Simulation summary

r2SCAN+U run on monoclinic SrFe2SiO5 [P21/m] (remark: the magnetic order is undecided) finished: net moment = 0.1 μB/atom
r2SCAN run on rhombohedral aluminum tantalum oxide (Al2TaO5) [R-3m] finished: density = 5.54 g/cm³, energy above competing phases = 350 meV/atom, cohesive energy = 6.48 eV/atom, states at Fermi level = 0.23 per eV per atom